[r²SCAN with half a core hole] am-InGaZnO4, O atom (neighbours Ga at 1.88 Å (which has 4 O), Zn at 2.02 Å (3 O), Zn at 2.06 Å (5 O), In at 2.34 Å (3 O); 2.62 Å from the defect) at an O vacancy (charge 0; the missing O was bonded to 1 In, 1 Ga and 1 Zn; nearest metals In at 1.6 Å, Ga at 1.6 Å, Zn at 2.7 Å, Zn at 3.1 Å and Ga at 3.4 Å), broadening = 1 eV, energy calibrated to expt. ZnO peak (remark: not checked against measurements; a learned potential made the glass): cross section at the 1st of 3 maxima in the O K-edge NEXAFS spectrum = 1.24 Mb, O K-edge XAS intensity at the top of peak 2 of 3 (as a cross section) = 1.07 Mb, photoabsorption cross-section σ at the 3rd of 3 O K-edge peaks = 0.80 Mb